Calculated properties

Calculations on ClHSZr in R3m, No. 160 with r²SCAN+D3(BJ) yield an a-axis length of 3.497 Å, a unit-cell edge length c of 19.17 Å, a ρ of 3.920 g/cc, a ⟨d_NN⟩ of 2.311 Å, a shortest bond length from Cl to its first coordination sphere of 2.632 Å and a maximum first-shell bond length around chlorine of 2.693 Å.